Q: What does PBEsol ΔSCF on r²SCAN+rVV10 geometries give for a surface Ru atom (bonded to O and 9 Ru, and to C of the adsorbate; 1.1 Å below the adsorbate-free surface's top heavy atom; one of 2 alike) beside intact adsorbed 3-hexyne on Ru(0001), with a quarter layer of O in hcp hollows (2×2) (coverage 0.99 per nm²) (remark: its lab check passed, but had no case like this)?
A: The Ru 3d5/2 core-electron binding energy (CEBE) from E$_{F}$ on a scale anchored to one measured line is 280.09 eV and the Ru 3d5/2 chemical shift referenced to the substrate's own Ru 3d5/2 line is 0.10 eV.